Simulation summary

According to DFT-r2SCAN, BiOF (space group #166) has a nearest neighbours (Bi–O) of 2.22 Å and a nearest neighbours (Bi–F) of 2.50 Å.

At the r2SCAN+rVV10 level, UY3Rb3Se8 (space group #166) shows a nearest neighbours (U–Se) of 2.86 Å, a nearest neighbours (Y–Se) of 2.87 Å and a nearest neighbours (Rb–Se) of 3.42 Å.

At the DFT-r2SCAN level, Rh2Ca2B (space group #15) shows a nearest neighbours (Rh–B) of 2.10 Å and a nearest neighbours (Ca–Rh) of 2.83 Å.

At the DFT-r2SCAN level, Co3Nb2B2 (space group #12) shows a nearest neighbours (Co–B) of 2.09 Å and a nearest neighbours (Nb–B) of 2.39 Å.

According to DFT-r2SCAN, GaIrTi2 (space group #216) has a nearest neighbours (Ti–Ga) of 2.69 Å, a nearest neighbours (Ti–Ir) of 2.69 Å and a nearest neighbours (Ti–Ti) of 2.69 Å.

According to DFT-r2SCAN, AlGaCr4C2 (space group #187) has a nearest neighbours (Cr–C) of 1.98 Å, a nearest neighbours (Cr–Ga) of 2.65 Å and a nearest neighbours (Cr–Al) of 2.67 Å.

According to DFT-r2SCAN, PbGeF6 (space group #148) has a nearest neighbours (Ge–F) of 1.80 Å and a nearest neighbours (Pb–F) of 2.49 Å.

According to DFT-r2SCAN, AgRh2Y3 (space group #123) has a nearest neighbours (Y–Rh) of 2.94 Å and a nearest neighbours (Y–Ag) of 3.14 Å.

According to DFT-r2SCAN, ScCrFe (space group C2/m) has a nearest neighbours (Cr–Cr) of 2.48 Å, a nearest neighbours (Cr–Fe) of 2.52 Å and a nearest neighbours (Sc–Fe) of 2.89 Å.

According to DFT-r2SCAN, YPtSi2 (space group Immm) has a nearest neighbours (Si–Si) of 2.30 Å, a nearest neighbours (Pt–Si) of 2.42 Å and a nearest neighbours (Y–Si) of 2.92 Å.

At the DFT-r2SCAN level, Ag6ZrY (space group #25) shows a nearest neighbours (Ag–Ag) of 2.86 Å, a nearest neighbours (Zr–Ag) of 2.91 Å and a nearest neighbours (Y–Ag) of 2.99 Å.

At the r2SCAN+rVV10 level, ZrPu2Tl3S6 (space group #12) shows a nearest neighbours (Zr–S) of 2.60 Å, a nearest neighbours (Pu–S) of 2.79 Å and a nearest neighbours (Tl–S) of 3.16 Å.